Cu(111)/diamond-type C(111) was studied in r2SCAN+rVV10 (remark: this method failed its lab check), where its work of separation equals 1.37 J/m², its work of adhesion (at most twice the metal's surface energy) equals 1.37 J/m² and its contact angle equals 105 degrees. In experiments on Cu on C (diamond), the work of adhesion is 0.23 J/m² (liquid metal, contact angle).
Within r2SCAN+rVV10, a CuMnAs(001)/TaIr3(100) stack is found to have a work of separation of 5.49 J/m², a shortest distance across of 2.69 Å and a contact potential of -0.75 eV.
Within r2SCAN with HSE06 band edges, Bi3Co on amorphous Al2O3 (remark: a learned potential made the glass; doubtful) is found to have a hole barrier of 4.059 eV.
Within r2SCAN+rVV10, a CrSi2(10-10)/ZnSnSb2(110) stack is found to have a work of separation of 1.94 J/m², a shortest distance across of 2.53 Å and an interface dipole of -0.74 eV.